Simulation summary

Q: What does RPBE + Boltzmann transport with electron-phonon scattering give for Ga2LiPt (Fm-3m, cubic) (remark: the same calculation in r2SCAN missed its lab check)?
A: The electron-phonon resistivity ρe-ph at T = 295 K is 11.1 micro-ohm cm and the electron mean free path λ at 295 K, from the ρλ product and the phonon-limited resistivity is 10.3 nm.

Task: estimate the HSE06 + Boltzmann transport with a constant mean free path result for LiCa2Si3 (Pnnm) (r2SCAN structure, axes c < a < b) (remark: the same calculation in r2SCAN missed its lab check; so anisotropic that a polycrystal's value can lie far from the mean; numerically unsure, as it hardly conducts in one direction).
Answer: 1/(e·abs(mean RH)) at 295 K 0.600 ×10²² cm⁻³

Task: estimate the HSE06 on r2SCAN geometries result for an O atom (bonded to 2 Ga and 1 Zn; 3.14 Å from the defect) at an O vacancy holding one H (charge -1; as H on metal; the missing O was bonded to 1 In, 1 Ga and 1 Zn; nearest metals In at 1.7 Å, Ga at 1.8 Å, Zn at 2.1 Å, Zn at 2.8 Å and Ga at 3.1 Å) in amorphous InGaZnO4 (cooled at 3 K/ps) (remark: such values missed their lab check; a learned potential made the glass; metals trap two of the electrons, and in HSE06 such forms are almost never as stable as charge +1).
Answer: ¹⁷O QCC (C_Q) -4.73 MHz

Task: estimate the LDA result for Gd- and Nb-codoped o-Hf0.5Zr0.5O2 (Pca2₁), Gd at 12.5% and Nb at 12.5% of the cation sublattice (stress-free, one quasi-random Hf12Zr12Gd4Nb4O64 cell, single domain, axis 1 the long one and 3 along the polarization as counted from fluorite) (remark: not checked against measurements; uncertain, as one strain is very soft).
Answer: piezoelectric tensor component d33 -4.1 pm/V, piezoelectric tensor component d31 -2.0 pm/V, piezoelectric tensor component d32 -2.4 pm/V, piezoelectric tensor component d15 -2.4 pm/V and piezoelectric tensor component d24 10.4 pm/V

Q: What does scalar-relativistic Hartree-Fock give for an isolated neutral O–Tc atom pair (lowest electronic state found, relative to the separate atoms) (remark: not checked against measurements)?
A: The pair potential V(r) at r = 1 Å is 36.64 eV, the pair potential V(r) at r = 1.1 Å is 20.50 eV, the pair potential V(r) at r = 1.2 Å is 11.19 eV, the pair potential V(r) at r = 1.3 Å is 5.902 eV, the pair potential V(r) at r = 1.4 Å is 2.491 eV and the pair potential V(r) at r = 1.5 Å is 0.223 eV.

Q: What does scalar-relativistic r2SCAN give for an isolated neutral Na–Ir atom pair (lowest electronic state found)?
A: The highest occupied molecular orbital energy at a separation of 2 Å is -4.27 eV and the highest occupied molecular orbital energy at a separation of 2.2 Å is -3.96 eV.

Q: What does r2SCAN+rVV10 give for the reaction O-H* + MoO2Br2 → O-MoO2Br* + HBr at a full inhibitor layer of (dimethylamino)trimethylsilane (bound by SiMe3(NMe2) + H* → SiC3H9* + C2H7N; 2.7 per nm²), less one molecule per cell, on OH-terminated amorphous Al2O3 (7.2 OH nm⁻²) (1.11 nm² cell) (remark: not checked against measurements; one patch of a glass that a learned potential made; the slab has a lower form)?
A: The ETS relative to the separated reactants is -0.75 eV, the activation barrier relative to the adsorbed state is 0.67 eV, the ΔETS = ETS(with inhibitor) − ETS(without inhibitor), best site on each surface is 0.27 eV, the reaction energy from the separated reactants to the adsorbed products is -0.92 eV and the overall energy change of reaction from isolated reactants to isolated products is -0.50 eV.

Q: What does HISS give for Ti_i in monoclinic hafnium oxide (net spin 0 μB at charge +4 and 1 μB at charge +3) (remark: such barriers missed their lab check, and real ones can be far lower)?
A: The Marcus barrier for electron capture in charge state +4 is 1.19 eV.

Q: What does PBEsol give for anatase-phase TiO2 in which 2 In and 1 Mo replace Ti atoms in a cell of 8 formula units (lowest arrangement found, stress-free, space group P1) (remark: not checked against measurements)?
A: The lowest Γ-point optical phonon frequency (24-atom cell, no LO-TO splitting) is 45 cm⁻¹ and the Gamma-point frequency of the top optical branch (24-atom cell, nonanalytic term omitted) is 888 cm⁻¹.

Q: What does harmonic transition-state theory on optB88-vdW//rev-vdW-DF2 give for NH(a) + O(a) → OH(a) + N(a) on Mo(110) (remark: the same calculation in rev-vdW-DF2 missed its lab check on barriers)?
A: The lg(kf/s⁻¹) at 200 °C, site-normalised, unit coverages is -3.5, the lg(kf/s⁻¹) at 300 °C, site-normalised, unit coverages is -0.6, the lg(kf/s⁻¹) at 400 °C, site-normalised, unit coverages is 1.4 and the log10 kb (s⁻¹ per site, unit coverages) at 300 °C is 7.3.

Q: What does transition-state theory on rev-vdW-DF2//r2SCAN+rVV10 give for tricarbonyl(cycloheptatriene)molybdenum adsorbed on β-Si3N4(0001) surface terminated with 6.0 OH nm⁻² and 6.0 NH nm⁻² (1.50 nm² cell) (remark: not checked against measurements; the slab has a lower form)?
A: The Arrhenius activation energy of molecular desorption at 250 °C is 0.54 eV, the common logarithm of k_des in s⁻¹ for the molecularly adsorbed species leaving intact at 150 °C is 11.7 and the common logarithm of k_des in s⁻¹ for the molecularly adsorbed species leaving intact at 250 °C is 12.9.

Task: estimate the PBE0-D3(BJ)//ωB97X-D3(BJ) result for the gas-phase ion-pair formation e⁻ + GeH2(NMe2)2 → GeH(NMe2)2⁺ + H⁻ + e⁻ (remark: not checked against measurements).
Answer: Eth (thermochemical, 0 K) 8.55 eV

Q: What does LAK on r2SCAN geometries give for a Ga atom (with a share of the trapped electrons; neighbours O at 1.83, 1.93 and 2.08 Å; nearest metal In at 2.61 Å; 4.43 Å from the defect) at interstitial H (charge -1; as a hydroxyl; nearest metals Ga at 2.3 Å, In at 2.6 Å, In at 2.7 Å, Ga at 2.7 Å and In at 2.9 Å) in amorphous In-Ga-Zn oxide (In:Ga:Zn = 2:2:1) (remark: such values missed their lab check; a learned potential made the glass; the structure isn't a minimum in HSE06; metals trap two of the electrons, and in HSE06 such forms are almost never as stable as charge +1; the sign means little, as η is near 1)?
A: The C_Q (e²qQ/h) of ⁷¹Ga is 32.7 MHz and the EFG asymmetry parameter η is 0.95.

Q: What does HSE06 ΔSCF on r2SCAN geometries give for a Zn atom (neighbours O at 1.98, 1.98, 2.00 and 2.04 Å; nearest metal Zn at 2.85 Å) in amorphous ternary oxide containing indium and zinc in a mole ratio of 1 to 1 (defect-free, quenched sample 3) (remark: not checked against measurements; a learned potential made the glass)?
A: The Zn 2p BE shift vs. mean Zn BE of the defect-free film is -0.03 eV.

Q: What does CCSD(T)//PBE0-D3(BJ) give for the gas-phase reaction IrHF5 → IrF4 + HF (remark: not checked against measurements; a lower saddle may have been missed)?
A: The Δ‡H at 298 K (one step) is 72.8 kJ/mol.

Task: estimate the rev-vdW-DF2 result for CHCH(O)CHC on the (0001) surface of ruthenium (remark: this method missed its lab check).
Answer: formation energy taking CH4(g), H2O(g) and H2(g) as reference states 4.15 eV

Q: What does transition-state theory with Eckart tunneling on ωB97M-V//ωB97X-D3(BJ) give for the gas-phase abstraction Ir(MeCp)(cod) + OH → Ir(cyclo[C(CH2)CHCHCHCH])(cod) + H2O (cod: 1,5-cyclooctadiene) (remark: not checked against measurements; overstated, as the saddle lies below the reactants)?
A: The log₁₀ reaction probability per collision (100 °C, high-pressure limit) is -2.9, the log₁₀ reaction probability per collision (200 °C, high-pressure limit) is -3.3, the log₁₀ reaction probability per collision (300 °C, high-pressure limit) is -3.5 and the log₁₀ reaction probability per collision (400 °C, high-pressure limit) is -3.6.

Task: estimate the HSE06 on r2SCAN+rVV10 geometries result for a Pca2_1 Hf0.5Zr0.5O2 (001) slab in vacuum (6 cation layers) (polar axis c, Hf and Zr in alternate planes, 1×2 cell, with 1 × (O²⁻ added on the positive face and O²⁻ taken off on the negative face) per 53 Å² cell) (remark: not checked against measurements; it may have no barrier to the lower form; only metastable).
Answer: E_surf (mean of both faces) 1.78 J/m², ΔE vs. bulk monoclinic (P21/c) 557.4 meV per cation and vacuum level of the positively polarized surface relative to the negatively polarized surface -0.61 eV

Task: estimate the r2SCAN+rVV10 result for the reaction HfCl4 → HfCl3* + Cl* at a full inhibitor layer of isopropanol (bound by iPrOH → C3H7O* + ½ H2; 4.0 per nm²), less one molecule per cell, on clean W(110) (1.48 nm² cell) (remark: not checked against measurements; an unconfirmed saddle).
Answer: ETS relative to the separated reactants -2.57 eV and ΔETS = ETS(with inhibitor) − ETS(without inhibitor), best site on each surface 0.45 eV

Q: What does a collision-limit estimate on ωB97M-V//PBE0-D3(BJ) give for the gas-phase reaction Nb(NtBu)I3 → Nb(NtBu)I2 + I (remark: not checked against measurements; unsure, as CCSD(T) disagrees)?
A: The upper bound on log10(k∞/s⁻¹) at 200 °C is -12.9, the upper bound on log10(k∞/s⁻¹) at 300 °C is -7.4 and the upper bound on log10(k∞/s⁻¹) at 400 °C is -3.5.

Task: estimate the rev-vdW-DF2 result for gaseous AlC9F6H16NO2 in the saturated vapor over solid Al2(C7H10F6NO2)2(Me)4 (C7H10F6NO2 has SMILES COCCNCC([O-])(C(F)(F)F)C(F)(F)F) (molecular crystal, space group P21/c, 2 formula units per primitive cell, hypothetical packing copied from the In analogue) (remark: this method missed its lab check on differences between like compounds; melting and decomposition are ignored; this method overstates metal-organics' vapor pressures, on average over tenfold; this functional's sublimation energies depend on the pseudopotentials).
Answer: yi at T_sat(1 Torr) 1

Q: What does transition-state theory on r2SCAN+rVV10 give for the reaction Ru(EtCp)2 → C14H17Ru* + H* (by C-H scission; Ru(EtCp)2 = bis(ethylcyclopentadienyl)ruthenium) at a full inhibitor layer of ethanethiol (bound by EtSH → C2H5S* + ½ H2; 6.1 per nm²), less one molecule per cell, on clean Cu(111) (1.48 nm² cell, gas at 10 Pa) (remark: not checked against measurements; with estimated vibrations)?
A: The Arrhenius activation energy at 250 °C, relative to the adsorbed state is 1.35 eV, the log₁₀ of the Arrhenius prefactor for the surface reaction starting from the adsorbed state, in s⁻¹, at 250 °C is 13.9, the log10 of the forward rate constant from the adsorbed state (s⁻¹) at 250 °C is 0.9, the log10(k_rev/s⁻¹) at 250 °C is 7.1 and the log10 of the fraction of impinging molecules that react at 250 °C is -10.9.

Q: What does r2SCAN give for NiSi (Pnma) (MnP-type structure, axes b < a < c, in tension along [101], other stresses relaxed)?
A: The min. phonon freq. (3.8% tensile strain, small-supercell q-points, excl. Γ acoustic modes, imaginary if < 0) is 3.78 THz.

Task: estimate the rev-vdW-DF2 result for the reaction Si3H8* → SiH3SiH2* + SiH3* on Co/Si-terminated CoSi2(110) (remark: this method missed its lab check; a lower path, on which other bonds change too, may exist; it probably has a faster way to split; only an estimate, as no saddle converged; a reactant or product has no intact minimum).
Answer: apparent activation energy relative to the gas-phase reactant -0.30 eV